Simulation summary

formula, symmetry, method, result
orthorhombic Au3Ge2, Cmcm, r²SCAN, absorptive part of the interband relative permittivity at 0.5 eV 103; absorptive part of the interband relative permittivity at 0.75 eV 67; absorptive part of the interband relative permittivity at 1 eV 54; absorptive part of the interband relative permittivity at 1.25 eV 52; absorptive part of the interband relative permittivity at 1.5 eV 45; absorptive part of the interband relative permittivity at 2 eV 23
monoclinic CuAu2ZnAl, P21/m, r²SCAN, absorptive part of the interband relative permittivity at 3 eV 9.6; absorptive part of the interband relative permittivity at 5 eV 5.0
tetragonal Ca2Au4ZnGe3, P-4m2, r²SCAN, absorptive part of the interband relative permittivity at 3 eV 11; absorptive part of the interband relative permittivity at 5 eV 7.1
tetragonal Ta2Nb2Pd, I4/mmm, r²SCAN, absorptive part of the interband relative permittivity at 3 eV 16; absorptive part of the interband relative permittivity at 5 eV 15
monoclinic BaPdZrSe3, P21/m, r²SCAN+rVV10, absorptive part of the interband relative permittivity at 3 eV 7.4; absorptive part of the interband relative permittivity at 5 eV 8.6
tetragonal TiMnAl6, P4/mmm, r²SCAN, absorptive part of the interband relative permittivity at 0.5 eV 41; absorptive part of the interband relative permittivity at 0.75 eV 31; absorptive part of the interband relative permittivity at 1 eV 30; absorptive part of the interband relative permittivity at 1.25 eV 31; absorptive part of the interband relative permittivity at 1.5 eV 29; absorptive part of the interband relative permittivity at 2 eV 32
orthorhombic ScCoB, Pnma, r²SCAN, absorptive part of the interband relative permittivity at 3 eV 12; absorptive part of the interband relative permittivity at 5 eV 8.1
Hf3Cu2Zn4, C2/m, r²SCAN, absorptive part of the interband relative permittivity at 0.5 eV 46; absorptive part of the interband relative permittivity at 0.75 eV 19; absorptive part of the interband relative permittivity at 1 eV 17; absorptive part of the interband relative permittivity at 1.25 eV 19; absorptive part of the interband relative permittivity at 1.5 eV 21; absorptive part of the interband relative permittivity at 2 eV 15
orthorhombic TaRuRhPt, Pmmm, r²SCAN, absorptive part of the interband relative permittivity at 3 eV 31; absorptive part of the interband relative permittivity at 5 eV 12
Sc3Ti2TaN6, C2/m, r²SCAN, absorptive part of the interband relative permittivity at 3 eV 2.8; absorptive part of the interband relative permittivity at 5 eV 5.4
rhombohedral Rb2Pd2Hg, R-3m, r²SCAN+rVV10, absorptive part of the interband relative permittivity at 3 eV 3.0; absorptive part of the interband relative permittivity at 5 eV 1.9
orthorhombic Sc2ZrGa3, Cmmm, r²SCAN, absorptive part of the interband relative permittivity at 3 eV 16; absorptive part of the interband relative permittivity at 5 eV 7.7